Computed values

Ni9Al6Si10 (Imm2)
functional: r2SCAN
net magnetization: 0.00 μB/atom

Al3 O7 Ta1 (P$\bar{1}$, triclinic)
functional: HSE06
calculated E$_{gap}$: 5.11 eV

Er2 Ga3 Pt9 (C2/c, monoclinic)
functional: r2SCAN
volume per atom: 16.5 Å³/atom

Ge1 N31 Sc35 (P4mm, tetragonal)
functional: r2SCAN
Wulff-shape surface energy Σγ_hkl A$_{hkl}$/ΣA_hkl: 0.97 J/m²
Wulff area ratio A$_{hkl}$/A$_{total}$ for the dominant form: 50 %
Wulff shape flatness: 2.03
elongation ratio of the Wulff shape: 1
equilibrium morphology sphericity: 0.76
energy of formation of a 5 nm nanocrystal: -1.900 eV/atom

Au4 Na1 Y2 (I4/mmm, tetragonal)
functional: r2SCAN
volume per atom: 22.2 Å³/atom

Ca2 Ga1 Hg1 (Fm$\bar{3}$m, cubic)
functional: r2SCAN
bulk elastic modulus: 42 GPa

Cs1 F1 O3 W1 (P$\bar{1}$, triclinic)
functional: r2SCAN
G: 13 GPa
elastic modulus: 33 GPa

Be8Hg2Po7Te3 (P1)
functional: r2SCAN
remark: with spin-orbit coupling
decomposition energy (negative if stable): 41 meV atom⁻¹